## low-density amorphous structure of InGaZnO₄ at 5.24 grams per cubic centimetre, 11 O atoms (those within 4 Å of the defect) at interstitial H (charge -1; as H on metal; nearest metals In at 1.8 Å, In at 2.8 Å, Ga at 3.0 Å, Zn at 3.2 Å and In at 3.3 Å)
r2SCAN results
remark: not checked against measurements; a learned potential made the glass; usually not the lowest form at this charge; includes a lasting rearrangement of the glass; without the cell's charged background, about 0.2 eV higher per unit of positive charge
initial-state contribution to the mean oxygen 1s binding-energy shift from the same atoms in the absence of the defect: -0.04 eV